trigonal Se (space group P3221), -2% biaxial strain in the (11-20) plane by PBE+D3(BJ) -> strain energy 4.951 meV atom⁻¹, half-trace of the in-plane stress tensor (compression negative) -1.618 GPa